DFT results

We ran LDA on a neutral vacant Zn site (VZn) (site 4 of 6) in ordered ZnS0.5Se0.5 [P3m1, #156] (48 atoms per supercell, pure elements as reference) (remark: doubtful: it includes the strain energy of another functional's geometry) and found that its formation energy E_f is 3.72 eV.

When a neutral vacant C site (VC) in Ti2CN [R-3m, #166] (28 atoms per supercell, pure elements as reference) is calculated with PET-OMat-S (machine-learned potential), the formation energy E_f is 0.94 eV.

We ran SevenNet-l3i5 (machine-learned potential) on a neutral vacant Nb site (VNb) in NbN [Amm2, #38] (in-plane strain: -0.75% biaxial, plane: (11-20), cell size: 32 atoms, μ_Nb at the Nb-rich limit) and found that its formation energy E_f is 3.62 eV.

We ran r2SCAN on a neutral V-on-Ta antisite in Ta2VC3 [P-3m1] (24-atom cell, from the pure elements) and found that its formation energy E_f is 0.26 eV.

When a neutral vacant Ba site (VBa) in BaMn2Sb2 [I4/mmm, #139] (25 atoms per supercell, pure elements as reference) is calculated with r2SCAN, the formation energy E_f is 3.95 eV.

When a neutral Se-on-S antisite (SeS) in ordered PbS0.25Se0.75 [P4/mmm, #123] (32 atoms per supercell, pure elements as reference) is calculated with r2SCAN, the formation energy E_f is -0.07 eV.

We ran PBE on neutral interstitial S (S_i) in Li2CuS2 [Pmm2, #25] (30 atoms per supercell, pure elements as reference) and found that its formation energy E_f is 0.56 eV.

When a neutral O interstitial in Be3CS [P3m1] (under -1.2% of biaxial strain in the (0001) plane (on the ordered crystal's own axes), 35-atom cell, from the pure elements) is calculated with PBE+D3(BJ), the formation energy E_f is -1.47 eV.

When a neutral vacant Se site (VSe) (site 3 of 3) in HfSeTe [P3m1, #156] (36 atoms per supercell, pure elements as reference) is calculated with PBE+D3(BJ), the formation energy E_f is 4.14 eV.

We ran r2SCAN on neutral interstitial S (S_i) in ZnS [Cm, #8] (supercell of 30 atoms, under zinc-rich conditions) and found that its formation energy E_f is 4.47 eV.

When a neutral vacant C site (VC) (site 4 of 8) in ZrSnC2 [P3m1, #156] (48 atoms per supercell, pure elements as reference) is calculated with r2SCAN+D3(BJ)-ATM (remark: doubtful: it includes the strain energy of another functional's geometry), the formation energy E_f is 2.35 eV.

When a neutral vacant Nb site (VNb) in Ta2NbC3 [P-3m1, #164] (24 atoms per supercell, pure elements as reference) is calculated with WC (remark: doubtful: it includes the strain energy of another functional's geometry), the formation energy E_f is 4.81 eV.

We ran PBEsol on neutral interstitial Hf (Hf_i) in zinc blende HfC (supercell of 32 atoms, under hafnium-rich conditions) and found that its formation energy E_f is 2.54 eV.

We ran r2SCAN on a neutral Pt vacancy (next to 6 In and 3 Y) in YPtIn [P31m] (27-atom cell, from the pure elements) and found that its formation energy E_f is 1.98 eV.

We ran PBEsol on a neutral vacant Ge site (VGe) (site 4 of 5) in ordered Ge0.875Si0.125 [Cmm2, #35] (supercell of 32 atoms, under germanium-rich conditions) and found that its formation energy E_f is 2.25 eV.

When a neutral Si-on-Ge antisite (SiGe) in Si2GeN4 [P2_1/m, #11] (42 atoms per supercell, pure elements as reference) is calculated with SevenNet-l3i5 (machine-learned potential), the formation energy E_f is -2.46 eV.

When a neutral Cu-on-As antisite (CuAs) in NaCuAs [P6_3/mmc, #194] (24 atoms per supercell, pure elements as reference) is calculated with MACE-MPA-0 (machine-learned potential), the formation energy E_f is 1.62 eV.

We ran PET-MAD-S 1.6 (machine-learned potential) on a neutral Se interstitial in HfSn2Se6 [C2/m] (27-atom cell, from the pure elements) (remark: doubtful: it includes the strain energy of another functional's geometry) and found that its formation energy E_f is 1.73 eV.

We ran PBEsol on a neutral vacant W site (VW) (4-fold site) in ordered Cd0.5Zn0.5WO4 [P2, #3] (24 atoms per supercell, pure elements as reference) and found that its formation energy E_f is 11.66 eV.

We ran r2SCAN+D3(BJ) on a neutral Te-on-Se antisite (TeSe) (site 1 of 2) in ordered WS0.5SeTe0.5 [P3m1, #156] (24 atoms per supercell, pure elements as reference) and found that its formation energy E_f is 0.88 eV.

We ran SevenNet-0 (machine-learned potential) on a neutral Te-on-Sb antisite (site 2 of 2) in hexagonal GeSb4Te7 [P-3m1] (36-atom cell, from the pure elements) (remark: doubtful: it includes the strain energy of another functional's geometry) and found that its formation energy E_f is 0.52 eV.

When a neutral O vacancy (next to 1 Mo) in WMoO6 [P4mm] (32-atom cell, from the pure elements) is calculated with PBE (remark: doubtful: it includes the strain energy of another functional's geometry), the formation energy E_f is 2.60 eV.

We ran MACE-MPA-0 (machine-learned potential) on a neutral C vacancy in 2H-SiC [P63mc] (48-atom cell, C-rich) and found that its formation energy E_f is 3.30 eV.

We ran LDA on a neutral vacant Fe site (VFe) in grattarolaite (Fe3PO7) (33 atoms per supercell, pure elements as reference) (remark: not the ground state; doubtful: it includes the strain energy of another functional's geometry) and found that its formation energy E_f is 4.99 eV.

We ran r2SCAN on a neutral vacant Pt site (VPt) in cubic Laves phase NaPt2 (supercell of 24 atoms, under platinum-rich conditions) and found that its formation energy E_f is 1.85 eV.

When a neutral vacant S site (VS) in ordered Zr0.5Ti0.5SSe [P-3m1, #164] (24 atoms per supercell, pure elements as reference) is calculated with PET-MAD-S 1.6 (machine-learned potential) (remark: doubtful: it includes the strain energy of another functional's geometry), the formation energy E_f is 2.43 eV.

We ran LDA on a neutral vacant Ca site (VCa) in CaMgH4 [P2_1/m, #11] (24 atoms per supercell, pure elements as reference) (remark: doubtful: it includes the strain energy of another functional's geometry) and found that its formation energy E_f is 3.45 eV.

We ran r2SCAN on a neutral P-on-Ga antisite (PGa) (next to 1 P and 3 Sb) in Ga3PAsSb [P3m1, #156] (24 atoms per supercell, pure elements as reference) (remark: doubtful: it includes the strain energy of another functional's geometry) and found that its formation energy E_f is 1.97 eV.

We ran PET-OMAD-S (machine-learned potential) on a neutral vacant Ru site (VRu) (site 2 of 2) in ordered W0.5Mo0.5Ru3 [P-6m2, #187] (24 atoms per supercell, pure elements as reference) and found that its formation energy E_f is 2.94 eV.

We ran PBE on a neutral Si vacancy in HfNiSi [I-4m2] (under -0.75% of biaxial strain in the (001) plane (on the ordered crystal's own axes), 24-atom cell, from the pure elements) and found that its formation energy E_f is 4.19 eV.

When a neutral vacant F site (VF) in CaF2 [Fm-3m, #225] (supercell of 24 atoms, under calcium-rich conditions) is calculated with PET-OMat-S (machine-learned potential), the formation energy E_f is 0.88 eV.

We ran PBEsol on a neutral vacant Hf site (VHf) in Hf2CN [R-3m, #166] (28 atoms per supercell, pure elements as reference) and found that its formation energy E_f is 5.61 eV.